Calculated properties

PET-OMat-S (machine-learned potential) gives the As$_{\mathrm{Sb}}$ defect in Mg$_2$InSbN$_4$ (space group Pmn2$_1$) (1-in-4 replacement) a substitutional energy of -0.40 eV.
MACE-MPA-0 (machine-learned potential) gives O substituting for N (next to 4 Hf and 2 Zr) in Hf2ZrTiN4 (space group P4/mmm) (1 in 16) a substitutional energy of -1.26 eV.
PBEsol predicts that the Au$_{\mathrm{Cu}}$ defect in uranium copper arsenide UCu$_2$As$_2$ (space group P-3m1) (1-in-12 replacement) has a substitutional energy of 0.32 eV.
SevenNet-0 (machine-learned potential) gives Ta substituting for Hf (9-fold site) in Hf3CuGa3 (space group C2/m) (1 in 18) a substitutional energy of 0.75 eV.
HSE06 gives the Ti$_{\mathrm{Sc}}$ defect in yttrium scandium arsenide Y$_4$ScAs$_5$ (space group I4/m) (1-in-4 replacement) a substitutional energy of 1.74 eV.
r²SCAN+rVV10 predicts that the Ag$_{\mathrm{Au}}$ defect (next to 4 Al, 1 Au and 5 Mn) in Mn$_2$Au$_3$Al intermetallic (space group P4mm) (1-in-12 replacement) (remark: doubtful: it includes the strain energy of another functional's geometry) has a substitutional energy of 0.77 eV.
r²SCAN+rVV10 predicts that the Ni$_{\mathrm{Al}}$ defect (site 1 of 3) in Ca$_2$Pt$_3$CuAl$_4$ intermetallic (space group C222) (1-in-12 replacement) has a substitutional energy of 1.49 eV.
r2SCAN predicts that the F$_{\mathrm{O}}$ defect (3-fold site) in indium manganese gallium oxide InMn$_2$GaO$_6$ (space group R3) (1-in-24 replacement) has a substitutional energy of -0.67 eV.